Compound  Space group  Case  Functional  Remark  Substitution energy E_sub [eV]
CuCNS  P63mc  Re substituting for Cu, 1 in 8  DFT-HSE06  -  4.45
orthorhombic SiS2  Ibam  C substituting for S, 1 in 24  r2SCAN+D3(BJ)  -  5.00
rhombohedral Al4Zr2C5  R-3m  N-on-C substitution (N_C) (next to 5 Al), 1 of 15 replaced  DFT-r2SCAN  -  -3.35
In3GaSe3S  -  Zn-on-Ga substitution (Zn_Ga) in a sheet, 1 of 4 replaced  DFT-PBEsol  -  0.85
hexagonal W2N3  P6_3/mmc  C-on-N substitution (C_N) (3-fold site), 1 of 24 replaced  SG4  doubtful: it includes the strain energy of another functional's geometry  2.41
WMo9Ge6  C2  Nb substituting for Mo (6-fold site), 1 in 18  DFT-PBEsol  -  -0.38
rhombohedral La2Rh3Ni  R-3m  Au-on-Rh substitution (Au_Rh), 1 of 12 replaced  TM  doubtful: it includes the strain energy of another functional's geometry  0.09
orthorhombic Sr2AgCu3P4  C222  Mn-on-Cu substitution (Mn_Cu) (5-fold site), 1 of 9 replaced  BEEF-vdW  -  -0.76
tetragonal SrHfO3  I4/mcm  C-on-O substitution (C_O) (6-fold site), 1 of 18 replaced  r2SCAN+rVV10  -  9.11
tetragonal YGe2NbO8  I-4m2  Fe-on-Ge substitution (Fe_Ge) (site 1 of 2), 1 of 6 replaced  WC  doubtful: it includes the strain energy of another functional's geometry  1.46
triclinic BiTe2Br4  P-1  I-on-Te substitution (I_Te) (site 2 of 2), 1 of 8 replaced  DFT (LDA)  doubtful: it includes the strain energy of another functional's geometry  -0.17
L12 TiIr3  Pm-3m  In substituting for Ir, 1 in 24  PET-MAD-S 1.6 (machine-learned potential)  -  0.86
Y2Au3Ga4Al  C222  Zn substituting for Ga (site 3 of 3), 1 in 12  vdW-DF3-opt2  doubtful: it includes the strain energy of another functional's geometry  0.29
ε-TiO  -  Lu-on-Ti substitution (Lu_Ti) (3-fold site), 1 of 18 replaced  SOGGA  doubtful: it includes the strain energy of another functional's geometry  0.31
Ti2GaC MAX phase  -  Ir-on-Ga substitution (Ir_Ga), 1 of 8 replaced  optPBE-vdW  doubtful: it includes the strain energy of another functional's geometry  0.76
tetragonal CdHg4Te5  I-4  Sb-on-Te substitution (Sb_Te) (next to 4 Hg), 1 of 15 replaced  r2SCAN+rVV10  -  0.96
tetragonal La2Ir3AgSb4  P-4m2  Pt-on-Ir substitution (Pt_Ir) (4-fold site), 1 of 12 replaced  DFT-r2SCAN  -  -1.09
monoclinic InGa2AlP4  Pm  Zn-on-In substitution (Zn_In), 1 of 4 replaced  DFT (LDA)  doubtful: it includes the strain energy of another functional's geometry  0.43
hexagonal LaZrNi4Ga2  P-6m2  Sn-on-Ga substitution (Sn_Ga), 1 of 8 replaced  DFT-HSE06  -  0.22
TiAu9  C2/m  Cd substituting for Au (site 2 of 5), 1 in 27  GAM  doubtful: it includes the strain energy of another functional's geometry  -0.36
Ga7AlP6As2  Cmm2  Sn substituting for As, 1 in 4  DFT-r2SCAN  -  1.93
monoclinic ZrSe3  P2_1/m  Ru-on-Zr substitution (Ru_Zr), 1 of 8 replaced  r2SCAN+rVV10  -  5.17
antiperovskite Ca3SnO  Pm-3m  S-on-Sn substitution (S_Sn), 1 of 7 replaced  DFT-HSE06  doubtful: it includes the strain energy of another functional's geometry  0.92
monoclinic MgAu3Cu  C2/c  Pb-on-Mg substitution (Pb_Mg), 1 of 6 replaced  DFT-PBEsol  -  1.86